DFT results

YRu2RhB2 (Cmmm), (110)-oriented surface
functional: r2SCAN
surface energy: 2.32 J m⁻²